Simulation summary

crystal  space group  functional  shear modulus [GPa]  Young's modulus [GPa]
orthorhombic Fe5 Hf3 Nb2 Sb5  Imm2  DFT (r2SCAN)  79  199